| crystal | space group | case | method | remark | result | measured |
|---|---|---|---|---|---|---|
| Pd3Cu3Si2 | Pmmm | - | BLYP | - | DOS within ~0.2 eV of EF 0.558 states/eV per atom | - |
| TaMoSe4 | - | sheet | WC | - | DOS within ~0.2 eV of EF 0.601 states/eV per atom | - |
| Hg3S2Te | I4/mmm | - | r2SCAN+rVV10 | - | DOS within ~0.2 eV of EF 0.372 states/eV per atom | - |
| Ga4N3As | P3m1 | - | SCAN | doubtful | DOS within ~0.2 eV of EF 0.088 states/eV per atom | - |
| rutile-type iridium(IV) oxide | - | - | LDA | - | DOS within ~0.2 eV of EF 0.476 states/eV per atom | - |
| TaNbV3Mn | R3m | - | r2SCAN | - | DOS within ~0.2 eV of EF 0.422 states/eV per atom | - |
| fcc nickel | - | - | PBEsol | - | DOS within ~0.2 eV of EF 1.643 states/eV per atom; ⟨vF⟩ 2.885 10⁵ m/s; spin polarization near the Fermi level -79.76 %; G_VRH 107.5 GPa; modulus of elasticity (Hill average) 278.4 GPa; elastic stiffness c11 315.2 GPa | shear modulus = 79 GPa (fcc, polycrystal), Young's modulus = 210 GPa (fcc), C11 = 250.8 GPa (fcc, single crystal, 300 K) |
| MgCu3O4 | Cm | - | PBE | - | DOS within ~0.2 eV of EF 1.014 states/eV per atom | - |
| Heusler MnNi2Sb | - | - | r2SCAN | - | DOS within ~0.2 eV of EF 0.496 states/eV per atom; ⟨vF⟩ 4.893 10⁵ m/s; spin polarization near the Fermi level -14.26 %; G_VRH 28.00 GPa; modulus of elasticity (Hill average) 79.08 GPa; elastic stiffness c11 154.4 GPa | - |
| Hf2S3Se | P3m1 | - | PBE+D3(BJ) | doubtful | DOS within ~0.2 eV of EF 0.114 states/eV per atom | - |
| HfN (hafnium(III) nitride) | P63/mmc | - | optB86b-vdW | - | DOS within ~0.2 eV of EF 0.260 states/eV per atom; ⟨vF⟩ 4.999 10⁵ m/s | - |
| RhO2 (rhodium(IV) oxide) | P42/mnm | - | PBEsol | - | DOS within ~0.2 eV of EF 0.593 states/eV per atom; polarization-averaged intraband plasma energy 3.747 eV; ħω_p,ab 3.903 eV; Drude plasma frequency for light polarized along c 3.413 eV; direction-averaged resistivity scaling figure of merit (ρ0λ) 11.03 10⁻¹⁶ Ω m²; ρλ perpendicular to the c-axis 10.69 10⁻¹⁶ Ω m² | - |